First-principles data

PBEsol run on (110)-oriented tetragonal ZrMoO4 surface (space group I41/amd), d_slab = 5.3 Å finished: IP = 3.77 eV
TASK run on (010)-oriented monoclinic Cs2BaI4 surface (space group C2/m), d_slab = 10.1 Å finished: IP = 5.94 eV
r2SCAN+D3(BJ) run on VSnPtSe6 (space group Cm), sheet, 2 layers (remark: doubtful) finished: IP = 5.79 eV
HISS+SOC run on Cu2InAlTe4 (space group I-4), (100) surface, 6.1 Å film finished: IP = 5.46 eV
PBEsol run on (100)-oriented orthorhombic ZnInNO surface (space group Pca21), d_slab = 14.7 Å finished: IP = 5.50 eV
r²SCAN run on (11-20)-oriented rhombohedral Sr2AuN surface (space group R3m), d_slab = 3.8 Å finished: IP = 2.68 eV
PBEsol run on Cu2GeS3 (space group Fdd2), (010) surface, 16.7 Å film finished: IP = 5.10 eV
vdW-DF3-opt2 run on monoclinic CaPb2O2Cl2 (space group C2/m), isolated sheet, 1-layer finished: IP = 6.33 eV
PBEsol run on (100)-oriented monoclinic Rb2CaSn2Se4 surface (space group C2/m), d_slab = 7.7 Å finished: IP = 4.53 eV
LDA run on CsIBr2 (space group R-3m), (10-10) surface, 11.1 Å film finished: IP = 6.01 eV
rVV10 run on (010)-oriented orthorhombic Al3As2Sb surface (space group Pmn21), d_slab = 12.4 Å finished: IP = 5.11 eV
PBEsol run on (100)-oriented tetragonal Cs2NbSeCl5 surface (space group I4mm), d_slab = 7.3 Å finished: IP = 6.25 eV
HISS run on (101)-oriented tetragonal Ag2HgBr4 surface (space group I-42m), d_slab = 16.1 Å finished: IP = 7.82 eV
r²SCAN run on (100)-oriented tetragonal Tl2HgGeTe4 surface (space group I-42m), d_slab = 4.2 Å finished: IP = 5.20 eV
PBEsol run on (001)-oriented orthorhombic SrCuS2 surface (space group Cmcm), d_slab = 9.0 Å finished: IP = 4.75 eV
HISS run on (010)-oriented monoclinic Mg2CdZnSe4 surface (space group Cm), d_slab = 4.2 Å finished: IP = 7.10 eV
WC run on (110)-oriented tetragonal RbAlO2 surface (space group I-42d), d_slab = 11.9 Å finished: IP = 4.42 eV
optB88-vdW run on (110)-oriented tetragonal Cd2SPo surface (space group I-42d), d_slab = 8.9 Å finished: IP = 5.32 eV
SCAN+rVV10 run on (010)-oriented monoclinic Y4SnTe4 surface (space group C2/m), d_slab = 8.6 Å finished: IP = 4.28 eV
HSE06+D3 run on monoclinic Bi2Sb2Se3Te3 (space group P2/m), isolated sheet, 1-layer finished: IP = 5.67 eV
HSE06 run on (010)-oriented monoclinic LaBiO2Se surface (space group P21/m), d_slab = 4.1 Å finished: IP = 5.18 eV
HISS run on rhombohedral GeP (space group R-3m), isolated sheet, thickness of 2 layers finished: IP = 5.85 eV
HSE06 run on (110)-oriented tetragonal ordered Ge0.75Si0.25 surface (space group I-42d), 4.0 Å thick hydrogen-passivated film finished: IP = 5.32 eV
N12-SX run on (110)-oriented cubic TiRhAs surface (space group F-43m), d_slab = 8.2 Å finished: IP = 4.21 eV